First-principles data

Crystal  Space group  System  Functional  Lowest optical phonon at the zone centre (negative if imaginary) [cm⁻¹]
Hf2PtSSe5  P3m1  at 4 GPa  r²SCAN+rVV10  30.60
tetragonal Al2GeS  I-42d  -0.5% biaxial strain in the (110) plane  PBE0+SOC  100.6